Computed values

[r²SCAN+rVV10] KPbPuCl6 (#102): m*_DOS (electrons) = 13 mₑ, electron effective density of states (Nc) at room temperature = 1.2e+21 cm^-3, spacing of the two lowest conduction bands in the spin channel of the CBM = 0.00 eV, energy separation to the opposite-spin conduction band minimum = 1.57 eV, effective hole mass for density of states calculations = 24 mₑ, effective density of states for holes at room temperature = 3e+21 cm^-3
[r²SCAN+rVV10] C14H10O2N2Cl2 (#2): m*_DOS (electrons) = 5.5 mₑ, electron effective density of states (Nc) at room temperature = 3.2e+20 cm^-3, energy offset of the second conduction band from the first = 0.38 eV, effective mass (holes) = 4.8 mₑ, effective hole mass for density of states calculations = 4.2 mₑ, effective density of states for holes at room temperature = 2.1e+20 cm^-3
[r²SCAN+rVV10] HgPaCl4 (#74): m*_DOS (electrons) = 4.5 mₑ, electron effective density of states (Nc) at room temperature = 2.4e+20 cm^-3, spacing of the two lowest conduction bands in the spin channel of the CBM = 0.06 eV, energy separation to the opposite-spin conduction band minimum = 0.49 eV, effective hole mass for density of states calculations = 13 mₑ, effective density of states for holes at room temperature = 1.2e+21 cm^-3
[r²SCAN+rVV10] AgTa2F12 (P-1): m*_DOS (electrons) = 21 mₑ, electron effective density of states (Nc) at room temperature = 2.4e+21 cm^-3, spacing of the two lowest conduction bands in the spin channel of the CBM = 4.21 eV, energy separation to the opposite-spin conduction band minimum = 4.23 eV, effective mass (holes) = 35 mₑ, in-plane hole effective mass = 24 mₑ